Simulation summary

Crystal  Case  Method  Average two-dimensional elastic modulus E2D [N/m]
stannic selenide  2D sheet  PBEsol  61.38
molybdenum(IV) telluride  2D sheet  PBEsol  88.17
plumbic oxide  2D sheet  SevenNet-l3i5 (machine-learned potential)  59.51
Ge2Sb2S5  sheet  PET-OMAD-S (machine-learned potential)  96.35